1. InPd2Se3 in P-3m1: r2SCAN meta-GGA average volume per atom 21 Å3/atom
2. Mg3ZnS4 in Pmn21: r2SCAN meta-GGA average volume per atom 22 Å3/atom
3. TbVO3 in Pnma: r2SCAN+U average volume per atom 11 Å3/atom
4. CuRbTe3 in C2/c: HSE06 hybrid DFT average volume per atom 35 Å3/atom